## clean Si(001)-2×1, reaction SiCl4(g) → SiCl3* + Cl* (dissociative adsorption; the two halves go to the two atoms of one dimer) at whichever two nearby dimer atoms give the lowest path (bare Si and bare Si), 2.36 nm² cell
r2SCAN+rVV10 results
d(Si–Si) at the TS (bond formed): 3.18 Å
d(Cl–Si) at the TS (bond formed): 2.42 Å
TS bond length of the Si–Cl bond that is cleaved: 2.15 Å
lower bound on the magnitude of the imaginary frequency at the transition state: 114 cm-1